DFT results

formula, case, theory, remark, result
amorphous InGaZnO4 quenched at 270 K/ps, "O atom (neighbours Ga at 1.80 Å (which has 4 O), Ga at 1.88 Å (5 O), In at 2.05 Å (6 O)), defect-free, melt-quenched sample 4, broadened by 1 eV, energy scale aligned to the experimental peak of ZnO", LAK with a full core hole on r²SCAN geometries, such values missed their lab check; a learned potential made the glass, oxygen K-edge XAS onset (0.25 Mb cross-section threshold) 532.74 eV; center of gravity of the O K-edge absorption from 528 to 548 eV 538.92 eV; energy position of peak 1 of 4 in the O K-edge X-ray absorption near-edge structure 535.4 eV; position of the 2nd of 4 oxygen K-edge absorption peaks 538.9 eV; O K-edge XANES peak position (peak 3 of 4) 542.8 eV; position of the 4th of 4 absorption peaks at the O K edge 546.9 eV
"initially bare, fully dehydroxylated (siloxane-bridged) α-quartz SiO2(0001) after loss of 2.8 O/nm² and uptake of 2 Cl per O lost", 1.44 nm² supercell, r²SCAN+rVV10, "a rebuilt layer, which a real surface needn't reach; from a provisional projection", "average Si-O back-bond ICOHP before surface modification (bonds that stay intact, surface Si that receives 1 added Cl) -9.11 eV; post-modification mean ICOHP of surviving back bonds to O at surface Si bonded to 1 added Cl -8.84 eV"
Mo(110)-(2×1) with 0.5 ML of O in threefold hollow sites, "C atom (bonded to 3 H and C) of intact adsorbed BuSH, adsorbed at an areal density of 0.89/nm²", PBEsol ΔSCF on r²SCAN+rVV10 geometries, "its lab check passed, but had no case like this; at best metastable, as a reacted form is lower; the hole is probably overscreened in this small cell", Fermi-referenced C 1s XPS binding energy calibrated to a single measured peak 284.55 eV
a-HfO2 with OH coverage of 6.7 nm⁻², "surface Hf atom (bonded to 6 O, and to F of the adsorbate; 3.1 Å below the adsorbate-free surface's top heavy atom) beside intact adsorbed MoF6, adsorbed at an areal density of 0.84/nm²", r²SCAN on r²SCAN+rVV10 geometries, "one small patch, and a learned potential made the glass; partly dissociated, with a bond stretched by over 18%; a bond of the surface opens", "Hf Bader charge (ground state) 2.69 e; Bader atomic charge q(Hf) in the core-hole final state, hole charge counted 2.86 e"